Crystal & Case & Functional & Remark & Result \\
\hline
interstitial O in amorphous InGaZnO4 of low density (4.75 g/cm³) & at a site where it rests at charge 0 as a peroxide ion, with O bonded to Ga at 1.90 Å, In at 2.28 Å, and O bonded to Zn at 2.15 Å, In at 2.25 Å, In at 2.26 Å, Fermi level at the conduction band minimum, against ½O2 & HSE06 (relaxed in HSE06) & a learned potential made the glass; not checked against measurements, and a related check on crystals missed; one site in one model & formation energy in charge state 0 0.87 eV; formation energy in charge state -1 0.11 eV \\
H adatom on Cp-covered Mo(110) (1.7 Cp nm⁻²) & slab cell with a surface area of 1.75 nm² & optB88-vdW//rev-vdW-DF2 & the same calculation in rev-vdW-DF2 missed its lab check on clean surfaces & formation energy E$_f$ with respect to gaseous H$_2$ -0.65 eV \\
Ta(NH)Cl/ε-TaN(10$\bar{1}$1) (N-terminated surface) & - & r²SCAN+rVV10//rev-vdW-DF2 & the same calculation in rev-vdW-DF2 missed its lab check & formation energy referenced to solid Ta and gas-phase HCl, NH$_3$ and H$_2$ -3.52 eV \\
SiI$_2$OC(CH$_3$)(CHC(CH$_3$)(O)) on CoSi(100), mixed Co/Si termination & - & rev-vdW-DF2 & this method missed its lab check; an adsorbate has partly split; some starts fell apart, so it may be short-lived & formation energy relative to CH$_4$(g), H$_2$O(g), SiH$_4$(g), HI(g) and H$_2$(g) 0.10 eV \\
atomic C on N-precovered Ru(0001) (3.9 N/nm²) & slab cell with a surface area of 1.02 nm² & r²SCAN+rVV10//rev-vdW-DF2 & the same calculation in rev-vdW-DF2 missed its lab check on clean surfaces; the layer rearranges into a higher form than its reference, and a lower one may exist; the search may have missed a lower arrangement of the layer & formation energy (reference species: CH$_4$(g), H$_2$(g)) 2.10 eV; ΔΔE_ads vs. clean surface (positive = weaker binding) 0.97 eV \\
C$_2$H$_5$ adsorbed on the Cu(111) surface & - & RPBE//rev-vdW-DF2 & the same calculation in rev-vdW-DF2 missed its lab check & formation energy (reference species: CH$_4$(g), H$_2$(g)) 2.37 eV \\
Ti(CH3)Cp adsorbed on N/Ti-terminated TiN(100) & - & optB88-vdW//rev-vdW-DF2 & the same calculation in rev-vdW-DF2 missed its lab check & formation energy relative to Ti(s), CH$_4$(g) and H$_2$(g) 4.47 eV \\
N(CH3)2 adsorbed on Si-terminated tetragonal MoSi2(112) precovered with 2.4 N(CH3)2 per nm² & slab cell with a surface area of 1.24 nm² & rev-vdW-DF2 & this method missed its lab check on clean surfaces & reaction energy to form it from the gases CH$_4$, NH$_3$ and H$_2$ 0.81 eV; ΔΔE_ads vs. clean surface (positive = weaker binding) 0.18 eV \\
TiCpCl2 adsorbed on Si-terminated TiSi(210) (axes b < c < a) & - & optB88-vdW//rev-vdW-DF2 & the same calculation in rev-vdW-DF2 missed its lab check & formation energy referenced to solid Ti and gas-phase CH$_4$, HCl and H$_2$ -0.16 eV \\
CCCC adsorbed on Rh(211) & - & RPBE//rev-vdW-DF2 & the same calculation in rev-vdW-DF2 missed its lab check & formation energy (reference species: CH$_4$(g), H$_2$(g)) 7.12 eV \\
N(CH3)2 adsorbed on Hf/N-terminated HfN(100) & - & rev-vdW-DF2 & this method missed its lab check; the program warned about an electronic state & reaction energy to form it from the gases CH$_4$, NH$_3$ and H$_2$ 0.61 eV \\
CCCC/θ-CuAl$_2$(001) (Al-terminated) & - & optB88-vdW//rev-vdW-DF2 & the same calculation in rev-vdW-DF2 missed its lab check & formation energy (reference species: CH$_4$(g), H$_2$(g)) 7.06 eV \\
NH adsorbed on the Ir(111) surface with 7.8 preadsorbed NH per nm² & slab cell with a surface area of 1.03 nm² & RPBE//rev-vdW-DF2 & the same calculation in rev-vdW-DF2 missed its lab check on clean surfaces & formation energy (reference species: NH$_3$(g), H$_2$(g)) 1.70 eV; ΔΔE_ads vs. clean surface (positive = weaker binding) 1.40 eV \\
N on O's site in amorphous In-Ga-Zn oxide (In:Ga:Zn = 10:1:1) & at an O site originally bonded to In at 2.09 Å, In at 2.15 Å, In at 2.18 Å, Fermi level at the conduction band minimum, against ½N2 and ½O2 & r2SCAN meta-GGA & a learned potential made the glass; not checked against measurements, and a related check on crystals missed; one site in one model & formation energy in charge state +1 5.09 eV; formation energy in charge state -1 4.47 eV \\
TaH2Cp adsorbed on Si-terminated TaSi2(10-12) & - & optB88-vdW//rev-vdW-DF2 & the same calculation in rev-vdW-DF2 missed its lab check; the surface itself rearranges & formation energy relative to Ta(s), CH$_4$(g) and H$_2$(g) 3.00 eV \\
O interstitial in 1:2:1 (In:Ga:Zn) amorphous In-Ga-Zn oxide & at a site where it rests at charge 0 as a peroxide ion, with O bonded to Ga at 1.97 Å, Zn at 2.06 Å, and O bonded to In at 2.15 Å, In at 2.16 Å, Fermi level at the conduction band minimum, against ½O2 & HSE06 hybrid DFT & a learned potential made the glass; not checked against measurements, and a related check on crystals missed; one site in one model & formation energy in charge state 0 0.71 eV; formation energy in charge state -2 -0.92 eV \\
interstitial oxygen in amorphous indium zinc oxide (In:Zn = 5:1) & mean over 4 sites with 4 In around the defect's anion, Fermi level at the conduction band minimum, against ½O2 & HSE06 hybrid DFT & a learned potential made the glass; not checked against measurements, and a related check on crystals missed & formation energy in charge state -2 -0.01 eV \\
V_O in amorphous In-Ga-Zn-O (In:Ga:Zn = 1:4:1 at. ratio) & mean over 9 sites with 3 Ga around the O site, Fermi level at the conduction band minimum, against ½O2 & HSE06 hybrid DFT & a learned potential made the glass; not checked against measurements; some of its traps are shallow in r2SCAN, and may ionise in a larger cell & formation energy in charge state 0 3.80 eV \\
NH adsorbate on RuAl(100), Al-terminated & - & RPBE//rev-vdW-DF2 & the same calculation in rev-vdW-DF2 missed its lab check & formation energy (reference species: NH$_3$(g), H$_2$(g)) 0.18 eV \\
Ir(CO)$_2$* on Si-terminated IrSi(011) (setting with b < a < c) & - & optB88-vdW//rev-vdW-DF2 & the same calculation in rev-vdW-DF2 missed its lab check & formation energy referenced to solid Ir and gas-phase CH$_4$, H$_2$O and H$_2$ 2.04 eV \\